DFT results

the gas-phase dissociative electron attachment e⁻ + Ir(MeCp)(chd) → Ir(chd)⁻ + MeCp, chd: 1,3-cyclohexadiene by r2SCAN-D4//ωB97X-D3(BJ) (remark: not checked against measurements) -> 0 K thermochemical threshold energy 4.45 eV
Ca-substituted polar orthorhombic Hf0.5Zr0.5O2 with Ca on 3.12% of cation sites and 1.56% of the O sites vacant to compensate it, (111) thin film under +3% epitaxial strain, equal biaxial, one Zr16Hf15CaO63 SQS supercell, single-domain, Cartesian 1 along the longest lattice vector of the polar cell, 3 along +P with fluorite as the zero of polarization by LDA (remark: not checked against measurements) -> piezoelectric modulus e33 -1.09 C/m2, piezoelectric modulus e31 -1.69 C/m2, piezoelectric modulus e32 -1.57 C/m2, piezoelectric modulus e15 -0.24 C/m2, piezoelectric modulus e24 0.93 C/m2
Σ3 (111) symmetric tilt grain boundary about the [1-10] axis in CsCl-type RuAl, with Co substituting for Ru, solute concentration per unit boundary area: 1.62 nm⁻² by PBEsol (remark: not checked against measurements) -> most-stable-site segregation energy, bulk RuAl same-site reference, negative when bound -0.14 eV
wurtzite AlN, titanium-for-aluminum substitution, neutral spin-1/2 center, direction-averaged by r2SCAN + T-matrix and Boltzmann transport (remark: this method missed its lab check; leaves out scattering by the defect's spin or reorientation) -> lattice heat conductivity for 1 × 10¹⁷ defects per cubic centimetre at 300 K 344 W/(m K), κL at 300 K with 1 × 10¹⁸ defects/cm³ 335 W/(m K), phonon thermal conductivity at 300 K and a defect density of 1 × 10¹⁹ cm⁻³ 286 W/(m K), lattice thermal conductivity κL (300 K, 1e20 defects/cm³) 164 W/(m K), κ_lat(300 K) at a defect concentration of 1×10²¹ cm⁻³ 59.8 W/(m K)
gas-phase dissociation CFCl2Br⁺ (in loosely held pieces) → CFClBr + Cl⁺ by ωB97M-V//ωB97X-D3(BJ) (remark: not checked against measurements) -> dissociation energy D_0 5.87 eV
Si-terminated TiSi(210) (lattice constants b < c < a) with adsorbed CH3Cl by optB88-vdW//rev-vdW-DF2 (remark: the same calculation in rev-vdW-DF2 missed its lab check) -> chemisorption or physisorption energy (negative if bound) -0.77 eV, formation energy w.r.t. CH4(g) + HCl(g) + H2(g) 0.06 eV
S substituting for Ni at the coincidence interface of NiAl(110) with Ru(0001), most stable site, one solute atom per 0.93 nm², matched at 8:15 surface cells, rotated by 30°, Ru strained by -0.2% and -2.2% by r2SCAN (remark: an idealized interface, with no sites tried inside the Ru) -> r_min(S–Ni) measured from the solute 2.18 Å, r_min(S–Ru) measured from the solute 2.21 Å, r_min(S–Al) measured from the solute 2.54 Å, Bader charge of the sulfur solute -1.05 e, atomic volume of the S solute (Voronoi) 12.8 Å^3
aqueous cleavage of the P-O bond of [PH(O)2-OPH(O)2]²⁻ by water, model with 3 extra explicit waters, reacting associatively in pure water by ωB97M-V/C-PCM//B3LYP-D4 (remark: this method missed its lab check; the change with temperature is unreliable; continuum solvation is poor at so high a charge) -> log10 of the per-bond transition state theory rate in s⁻¹ at 80 °C in pure H2O -6.1, log10 of the per-bond transition state theory rate in s⁻¹ at 160 °C in pure H2O -3.6
amorphous multicomponent oxide with In, Ga and Zn cations in a mole ratio of 5:1:6, O atom (bonded to 3 In and 1 Zn; 2.58 Å from the defect) at an O vacancy holding one H (charge +1; as H on metal; the missing O was bonded to 1 In, 1 Ga and 1 Zn; nearest metals Zn at 1.8 Å, Ga at 2.0 Å, In at 2.7 Å, Zn at 3.3 Å and Zn at 3.4 Å) by r2SCAN (remark: not checked against measurements; a learned potential made the glass; without the cell's charged background, about 0.2 eV higher per unit of positive charge; with the core hole its sign may differ) -> initial-state O 1s core-level binding energy shift relative to the O average in the defect-free film 0.78 eV, defect-induced initial-state shift in the O 1s binding energy of the same atom 0.10 eV
neutral Sb atom interacting with a neutral Tl atom in vacuum, lowest-energy electronic solution found, vs. two non-interacting atoms by scalar-relativistic Hartree-Fock (remark: not checked against measurements) -> interaction energy at a separation of 0.4 Å 8905.3 eV, interaction energy at a separation of 0.45 Å 6246.4 eV, interaction energy at a separation of 0.5 Å 4541.1 eV, interaction energy at a separation of 0.6 Å 2568.2 eV, interaction energy at a separation of 0.7 Å 1498.2 eV, interaction energy at a separation of 0.8 Å 904.4 eV
P63mc 4H-SiC with 6.25% Sb occupancy of the Si sublattice (3.0×10²¹ cm⁻³), periodically repeated neutral dopants, k site coordinated by 4 C, r2SCAN lattice constants of the pristine host, site symmetry 3m, no SOC by LAK on r2SCAN geometries (remark: not checked against measurements; another form is close in energy, and other methods may prefer it) -> VBM shift upon doping, with host-core alignment -0.096 eV, fraction of spectral weight preserved at the valence band edge 97 %, Sb character of the VBM 3.1 %, CBM shift upon doping, with host-core alignment -0.270 eV, Bloch spectral weight of the CB edge 97 %, percentage contribution of antimony to the conduction band minimum (CBM) 18 %
fcc Cu(111) / Pnma Rh2Si(010) junction, lowest layer listed first, 14 and 2 surface cells matched, strain within 2.7%, close-packed rows parallel by LAK + Landauer transport (remark: the same calculation in r2SCAN missed its lab check on sharp joins of pure metals; an idealized interface) -> RA product 2.11 fΩ m², average reflection probability R for electrons incident from the lower Cu side 75.3 %, R̄ (incident from the upper Rh2Si) 40.7 %, ballistic Landauer conductance per unit area 0.2745 ×10¹⁵ S/m²
mono-H-terminated Si(100)-(2×1) (one H bonded to each dimer atom), etch step (*Si)2(*SiH)SiF + HF(g) + H2O(g) → (*Si)(*SiH)SiF2 + *SiH + H2O(g) (HF breaking the Si-Si back bond, with H2O as the proton's relay), 1.18 nm^2 surface supercell by HSE06-D3(BJ)//r2SCAN+rVV10 (remark: not checked against measurements) -> coadsorption energy of the two molecules before reaction (negative = bound) -0.81 eV, reaction energy from the separated reactants to the separated products -0.64 eV, final-state energy before desorption, relative to the separated reactants -0.95 eV, energy of the desorbed gaseous product relative to its adsorbed state 0.31 eV
SiH* on Co/Si-terminated CoSi(100) with Si* preadsorbed at 12.8 nm⁻², cell cross-section 1.17 nm^2 by RPBE//rev-vdW-DF2 (remark: the same calculation in rev-vdW-DF2 missed its lab check on clean surfaces; the surface itself rearranges; the layer rearranges into a higher form than its reference, and a lower one may exist) -> formation energy relative to SiH4(g) and H2(g) 0.37 eV, ΔΔE_ads vs. clean surface (positive = weaker binding) 0.49 eV
monoclinic HfO2, tantalum-for-hafnium substitution, charge -1, spin 1, about C1 symmetry, nucleus: Hf with 7 O at 2.06 to 2.24 Å, 4.04 Å from the atom with the most spin by r2SCAN on HSE06 geometries (remark: hardly checked against measurements for such a metal; the isotropic part lacks core polarization) -> ¹⁷⁷Hf Fermi contact hyperfine interaction 3.56 MHz, dipolar ¹⁷⁷Hf hyperfine coupling constant T (A∥ = a_iso + 2T) 0.32 MHz
gas-phase reaction Ti(NMe2)3(Me-amd) → Ti(NMe2)3 + Me-amd, Me-amd: N,N'-dimethylacetamidinato by a collision-limit estimate on PBE0-D3(BJ) (remark: not checked against measurements) -> log10 of the upper limit to the high-pressure-limit rate constant (s⁻¹) at 200 °C -19.6, log10 of the upper limit to the high-pressure-limit rate constant (s⁻¹) at 300 °C -12.7, log10 of the upper limit to the high-pressure-limit rate constant (s⁻¹) at 400 °C -7.8